| compound | symmetry | case | theory | remark | substitution energy [eV] |
|---|---|---|---|---|---|
| Ti2TaB6 | P6/mmm | substitutional P impurity at the B site (PB), 1/18 substitution | BEEF-vdW | doubtful: it includes the strain energy of another functional's geometry | 3.3 |
| Hf2ZrRhAu2Al3 | Amm2 | Ta substituting for Zr, 1 in 4 | r2SCAN+D3(BJ)-ATM | - | 1.5 |
| SrNi2Si2N | I4/mmm | substitutional La impurity at the Sr site (LaSr), 1/5 substitution | optB86b-vdW | doubtful: it includes the strain energy of another functional's geometry | -0.8 |
| Cd3Zn2SeTe4 | F222 | substitutional Br impurity at the Te site (BrTe) (next to 2 Cd and 2 Zn), 1/12 substitution | DFT-LDA | doubtful: it includes the strain energy of another functional's geometry | 0.3 |